Simulation summary

Formula & Symmetry & Functional & Result \\
\hline
trigonal Ac1 Al1 O8 V2 & No. 164 & r2SCAN meta-GGA & ab-plane effective electron mass 4.6 m_0; effective mass of electrons along the crystallographic c axis 9.5 m_0 \\
La3AuIn2 & P4/mmm & r2SCAN meta-GGA & reflectance dip wavelength 720 nm; dip reflectivity R_dip 58 % \\